cleavage of hydrogen from surface-bound CH3CH2CH2CH2, with CH3CH2CH2CH and H both staying adsorbed, on tetragonal WSi2(112) terminated by silicon
functional: optB88-vdW//rev-vdW-DF2
remark: the same calculation in rev-vdW-DF2 missed its lab check; the barrier may be too low, as DFT didn't follow the whole path
activation energy (Ea) relative to the adsorbed reactant state: 1.66 eV

the reaction PH3* → PH2* + H* on Si-terminated IrSi(011) (axes b < a < c)
functional: r2SCAN+rVV10//rev-vdW-DF2
remark: the same calculation in rev-vdW-DF2 missed its lab check; the saddle has no imaginary mode on a rigid slab
activation energy (Ea) relative to the adsorbed reactant state: 0.26 eV
Ea,app (from the gas-phase reactant): -1.21 eV

the reaction AlF2* → AlF* + F* on Al-terminated γ-TiAl(110)
functional: optB88-vdW//rev-vdW-DF2
remark: the same calculation in rev-vdW-DF2 missed its lab check
activation energy (Ea) relative to the adsorbed reactant state: 0.62 eV

reaction NiCp2* → Ni(cyclo[CCHCHCHCH])(Cp)* + H* on Ni/Si-terminated NiSi(111) precovered with 1.3 (Cp) per nm², 1.54 nm² surface supercell
functional: optB88-vdW//rev-vdW-DF2
remark: the same calculation in rev-vdW-DF2 missed its lab check on clean surfaces' barriers
activation energy (Ea) relative to the adsorbed reactant state: 0.73 eV
change in transition-state energy from the clean surface, with both energies relative to the gas: 0.08 eV

SiN(CH3)2* → N(CH3)2* + Si* on Mo(321)
functional: r2SCAN+rVV10//rev-vdW-DF2
remark: the same calculation in rev-vdW-DF2 missed its lab check
activation energy (Ea) relative to the adsorbed reactant state: 0.58 eV

CH2CHCC* → CHCHCC* + H* on Al/Co-terminated CoAl(110)
functional: RPBE//rev-vdW-DF2
activation energy (Ea) relative to the adsorbed reactant state: 0.23 eV

reaction Al(EtCp)Cl2* → AlCl2* + (EtCp)* on Al-terminated RuAl(100)
functional: r2SCAN+rVV10//rev-vdW-DF2
remark: the same calculation in rev-vdW-DF2 missed its lab check
activation energy (Ea) relative to the adsorbed reactant state: 0.96 eV
Ea,app (from the gas-phase reactant): -1.35 eV

CH2C(CH)NCH* → CHC(CH)NCH* + H* on the Si-terminated CoSi2(111) surface
functional: r2SCAN+rVV10//rev-vdW-DF2
remark: the same calculation in rev-vdW-DF2 missed its lab check
activation energy (Ea) relative to the adsorbed reactant state: 0.91 eV

the reaction CHNH2* → CHNH* + H* on Al/Sc-terminated Al3Sc(111)
functional: optB88-vdW//rev-vdW-DF2
remark: the same calculation in rev-vdW-DF2 missed its lab check
activation energy (Ea) relative to the adsorbed reactant state: 1.20 eV

decomposition of adsorbed RuF to Ru and F adatoms on Ru(0001) precovered with 5.9 × 10¹⁴ N atoms/cm², 1.02 nm² surface supercell
functional: rev-vdW-DF2
remark: this method missed its lab check on clean surfaces' barriers; the layer rearranges into a higher form than its reference, and a lower one may exist
activation energy (Ea) relative to the adsorbed reactant state: 1.05 eV
activation barrier for the back reaction starting from separately adsorbed products: 0.31 eV
change in transition-state energy from the clean surface, with both energies relative to the gas: 0.49 eV

CHNH2* → CNH2* + H* on the Si-terminated NbSi2(10-12) surface
functional: rev-vdW-DF2
remark: this method missed its lab check; the surface itself rearranges
activation energy (Ea) relative to the adsorbed reactant state: 0.73 eV

Ti(NH2)Cl3* → Ti(NH2)Cl2* + Cl* on N/Ti-terminated TiN(100)
functional: RPBE//rev-vdW-DF2
activation energy (Ea) relative to the adsorbed reactant state: 1.06 eV